Within HSE06 hybrid DFT, Rb2K2LiAgAs2 (P-1) (remark: doubtful: it includes the strain energy of another functional's geometry) is found to have an energy of mixing from RbKLiAs and RbKAgAs in the P21/m structure of -9.835 meV/atom.